Crystal	Space group	Case	Functional	Remark	Result	lab value
Mg₂Hf₂ZnCd₃	Fmmm	-	PET-OMat-S (machine-learned potential)	-	heat of formation -0.04 eV/atom	-
CrTi2MoN4	P3m1	(11-20) surface, 5.6 Å film	PBEsol	doubtful: the average over energy may be far from the value at the Fermi level itself, and can even change the other way	DOS near EF (about ±0.2 eV) 0.572 states/eV per atom	-
AgCd₂GaTe₄	I4̄2m	substitutional Ge on the Ga site (Ge_Ga), on 1 of 4 sublattice sites	r²SCAN	-	a-axis lattice constant 6.482 Å; lattice constant c 12.65 Å; average nearest-neighbor distance at the 4-coordinate dopant site 2.746 Å; change in average atomic volume 0.857 %	-
Ba2MgCd	P4/mmm	-	PET-OMat-S (machine-learned potential)	-	isotropic aggregate VS 1.637 km/s; θD from the mean sound velocity 157.2 K	-
HfSnO₄(001) surface	P2/c	10.5-Å-thick slab	HISS	doubtful: it includes the strain energy of another functional's geometry	E_surf 1.72 J/m^2	-
Sr₃PbTe₄	P4/mmm	-	r²SCAN+rVV10	-	volume per atom 36.4 Å³ per atom	-
Ti₃VC₂Sb₂	P3m1	-	LDA	-	DOS near EF (about ±0.2 eV) 0.523 states/eV per atom	-
ZrTa₅Al₂C₄	P3̄m1	-	r²SCAN	-	a-axis lattice constant 3.124 Å; lattice constant c 19.24 Å	-
UV₂O₆	P3̄1m	substitutional Fe on the vanadium site (Fe_V), on 1 of 6 sublattice sites	HISS	-	cell spin magnetic moment 15 μB; largest local magnetic moment (spin contribution) 4.109 μB	-
CaCo₂P₂(100) surface	P4/nmm	15.4-Å-thick slab	r²SCAN	-	E_surf 1.16 J/m^2	-
thortveitite-type scandium pyrogermanate	-	substitutional W on the Sc site (W_Sc), on 1 of 8 sublattice sites	MS0	-	cell spin magnetic moment 3 μB; largest local magnetic moment (spin contribution) 2.225 μB	-
LiLa₂FeO₆	R3̄	neutral Li self-interstitial (Liᵢ), 40-atom host supercell	r²SCAN+rVV10	not the ground state	cell spin magnetic moment 11 μB; largest local magnetic moment (spin contribution) 2.413 μB	-
Hf4Mn	I4/m	Ti substituting for Hf, 1 in 20	LDA	-	DOS near EF (about ±0.4 eV) 1.052 states/eV per atom	-
Ga₇AlN₅P₃	P3m1	substitutional As on the N site (As_N) (site 5 of 5), on 1 of 15 sublattice sites	vdW-DF2	-	DOS near EF (about ±0.4 eV) 0.048 states/eV per atom	-
zinc telluride	P6₄22	substitutional Hg on the Zn site (Hg_Zn), on 1 of 12 sublattice sites	r²SCAN0	-	calculated largest energy gap near the Fermi level 2.088 eV; calculated occupied-unoccupied gap 2.088 eV	undoped ZnTe (phase not stated): band gap 2.26 eV (300 K, direct; zincblende and wurtzite not distinguished)
zirconium monogermanide(010) surface	Cmcm	10.1-Å-thick slab	r²SCAN	-	nearest-neighbor distance averaged over all atoms 2.739 Å; distance between the top and bottom atomic planes of the slab 7.709 Å; shortest nearest-neighbor distance 2.723 Å	-